PBEsol ΔSCF on r²SCAN+rVV10 geometries run on clean m-HfO2(-111), surface O atom (bonded to 3 Hf, and to Ti of the adsorbate; 1.1 Å below the adsorbate-free surface's top heavy atom) beside the adsorbed product of the step Ti(OiPr)4 → Ti(OiPr)3* + OiPr*, coverage = 0.76/nm2 (remark: its lab check passed, but had no case like this; the product may have lower forms) finished: BE(O 1s) relative to E_vac of the surface prior to adsorption (single-line experimental calibration) = 535.64 eV, O 1s CLS relative to the substrate component = -0.01 eV
HSE06 ΔSCF on r²SCAN+rVV10 geometries run on hydroxylated hexagonal La2O3(0001), with 10.0 OH per nm², surface O atom (bonded to 3 La, and to Hf of the adsorbate; 1.0 Å below the adsorbate-free surface's top heavy atom) beside the adsorbed product of the step O-Hf(C5H5)(NMe2)2* + H2O → O-Hf(C5H5)(NMe2)(OH)* + HNMe2 (earlier: HfCp(NMe2)3 binds at O-H and loses NMe2 as HNMe2), coverage 0.83 per nm² (remark: its lab check passed, but had no case like this; one of several forms of this termination; the surface is metastable, as it has a lower form; the product may have lower forms; a little less sure, as it converged slowly) finished: BE(O 1s) relative to E_vac of the surface prior to adsorption (single-line experimental calibration) = 532.58 eV
HSE06 ΔSCF on r²SCAN+rVV10 geometries run on SiO2(101) (α-cristobalite, single SiOH: 4.9 nm⁻²), O atom (in Cl2HO3Si; bonded to O and Si) of the adsorbed product of the step O-SiHCl2* + O3 → O-SiCl2(OOOH)* (earlier: SiHCl3 binds at O-H and loses Cl as HCl), coverage = 0.61/nm2 (remark: its lab check passed, but had no case like this; the product may have lower forms) finished: BE(O 1s) relative to E_vac of the surface prior to adsorption (single-line experimental calibration) = 539.04 eV, O 1s CLS relative to the substrate component = 1.09 eV
HSE06 ΔSCF on r²SCAN+rVV10 geometries run on hydroxylated (-111) surface of monoclinic ZrO2 with 4.5 bridging OH groups per nm², surface O atom (bonded to 3 Zr, and to Hf of the adsorbate; 1.3 Å below the adsorbate-free surface's top heavy atom) beside the adsorbed product of the step O-H* + O-HfCl3* → (O)2HfCl2* + HCl (earlier: HfCl4 binds at O-H and loses Cl as HCl), coverage = 0.75/nm2 (remark: its lab check passed, but had no case like this; the product may have lower forms) finished: BE(O 1s) relative to E_vac of the surface prior to adsorption (single-line experimental calibration) = 534.20 eV, O 1s CLS relative to the substrate component = -0.43 eV